First-principles data

Task: estimate the PBEsol on HSE06 geometries result for an In vacancy with added 3 H (charge +2; 3.5 Å into the amorphous In2O3 from the interface; nearest its centre are H at 1.0 Å, O at 1.5 Å and H at 1.6 Å) in a stack of a-HfO2 on a-In2O3 (remark: atoms' shifts narrowly missed their lab check; one small model of the interface; includes a wider rearrangement of the stack).
Answer: initial-state shift in the 1s binding energy of one oxygen atom caused by the defect centered 1.5 Å away 0.13 eV, change in O 1s binding energy on introducing the defect (initial-state model, single atom, lower in value of 2 kinds of site 2.0 Å from the defect centre) 0.87 eV, defect-induced ΔEB(O 1s) (initial state, one atom 2.0 Å from the defect center, higher of 2 distinct values there) 1.06 eV, initial-state shift in the 1s binding energy of one oxygen atom caused by the defect centered 3.0 Å away 0.06 eV, initial-state shift in the 1s binding energy of one oxygen atom caused by the defect centered 3.1 Å away -0.38 eV and change in In 3d binding energy on introducing the defect (initial-state model, single atom, lower in value of 2 kinds of site 3.2 Å from the defect centre) 0.03 eV

Q: What does r2SCAN ΔSCF on HSE06 geometries give for an O atom (bonded to 1 Si at 1.67 Å and 2 Hf at 2.03 to 2.25 Å; 2.9 Å from the defect's centre; 0.2 Å into the amorphous SiO2 from the interface) at an O vacancy with added F (charge +1; 1.2 Å into the amorphous HfO2 from the interface) in a stack of a-HfO2 on a-SiO2 (remark: atoms' shifts narrowly missed their lab check; one small model of the interface; includes a wider rearrangement of the stack; includes this model's interface dipole)?
A: The O 1s binding energy shift relative to the average inside the defect-free amorphous HfO2 is 1.40 eV.